{"formula": "monoclinic ZrO₂", "case": "oxygen vacancy (VO), charge -1, spin 1/2, on the O site with 4 Zr at a mean 2.21 Å, about C1 symmetry, nucleus: O with 3 Zr at 2.05 to 2.14 Å, 5.2 Å from the atom with the most spin", "xc": "HSE06", "p-orbital spin population in the atom's PAW sphere [electrons]": 0.002}
{"formula": "4H-SiC", "sg": "P63mc", "case": "F on C's site next to interstitial N, 4H polytype, charge +1, spin 1/2, on the hexagonal site of C, about Cs symmetry, nucleus: N with 3 Si at 1.78 to 1.86 Å and 1 F at 1.96 Å, part of the defect and with the most spin", "xc": "HSE06", "remark": "a lower, rearranged state exists", "p-orbital spin population in the atom's PAW sphere [electrons]": 0.503}
{"formula": "m-HfO₂", "case": "complex of nitrogen replacing oxygen and aluminum replacing hafnium (NO–AlHf), charge -1, spin 1/2, on the O site with 3 Hf at a mean 2.08 Å, about C1 symmetry, nucleus: O with 3 Hf at 2.03 to 2.14 Å, 2.95 Å from the atom with the most spin", "xc": "HSE06", "remark": "this charge is never the stable one", "p-orbital spin population in the atom's PAW sphere [electrons]": 0.017}
{"formula": "beta-Si3N4", "sg": "P63/m", "case": "interstitial O, charge +1, spin 1/2, about C1 symmetry, nucleus: N with 1 O at 1.30 Å and 2 Si at 1.80 Å, with the most spin", "xc": "HSE06", "p-orbital spin population in the atom's PAW sphere [electrons]": 0.407}
{"formula": "hafnon (HfSiO₄)", "case": "complex of an interstitial hydrogen atom and nitrogen replacing oxygen (Hᵢ–N_O), charge +1, spin 1/2, about C1 symmetry, nucleus: N with 1 H at 1.03 Å, 1 Si at 1.75 Å and 2 Hf at 2.23 to 2.69 Å, part of the defect and with the most spin", "xc": "HSE06", "remark": "this charge is never the stable one", "p-orbital spin population in the atom's PAW sphere [electrons]": 0.512}
{"formula": "alpha-quartz SiO2", "sg": "P3221", "case": "Al on Si's site next to interstitial Cu, charge +1, spin 1/2, about C1 symmetry, nucleus: O with 2 Si at 1.63 to 1.66 Å, 2.4 Å from the atom with the most spin", "xc": "HSE06", "p-orbital spin population in the atom's PAW sphere [electrons]": 0.014}
{"formula": "beta-Ga₂O₃", "sg": "C2/m, #12", "case": "complex of the gallium vacancy and fluorine replacing oxygen (VGa–FO), charge -1, spin 1/2, on the Ga site with 4 O at a mean 1.84 Å and the O site with 3 Ga at a mean 1.91 Å, about Cs symmetry, nucleus: O with 2 Ga at 1.97 to 1.98 Å, with the most spin", "xc": "HSE06", "p-orbital spin population in the atom's PAW sphere [electrons]": 0.733}
{"formula": "Si2N2O", "sg": "Cmc21", "case": "vacancy of N next to interstitial H, charge +1, spin 1/2, about C1 symmetry, nucleus: O with 2 Si at 1.60 to 1.66 Å, 1.6 Å from the atom with the most spin", "xc": "HSE06", "remark": "this charge is never the stable one", "p-orbital spin population in the atom's PAW sphere [electrons]": 0.020}
{"formula": "wurtzite AlN", "case": "native nitrogen interstitial (Nᵢ), charge 0, spin 1/2, about Cs symmetry, nucleus: N with 1 N at 1.36 Å and 3 Al at 1.84 to 2.23 Å, part of the defect, 1.36 Å from the atom with the most spin", "xc": "HSE06", "p-orbital spin population in the atom's PAW sphere [electrons]": 0.157}
{"formula": "InGaZnO₄", "sg": "P2/m, #10", "case": "complex of an interstitial fluorine atom and aluminum replacing gallium (Fᵢ–Al_Ga), Ga and Zn ordered in rows, charge +2, spin 3/2, about C1 symmetry, nucleus: O with 1 Ga at 1.91 Å and 2 Zn at 2.04 Å, 5.87 Å from the atom with the most spin", "xc": "HSE06", "p-orbital spin population in the atom's PAW sphere [electrons]": 0.582}
{"formula": "rutile TiO₂", "sg": "P4₂/mnm, #136", "case": "complex of the oxygen vacancy and aluminum replacing titanium (VO–AlTi), charge +2, spin 1/2, about C1 symmetry, nucleus: Ti with 6 O at 1.80 to 2.20 Å, 2.2 Å from the atom with the most spin", "xc": "HSE06", "p-orbital spin population in the atom's PAW sphere [electrons]": -0.002, "d-orbital spin population in the atom's PAW sphere [electrons]": -0.010}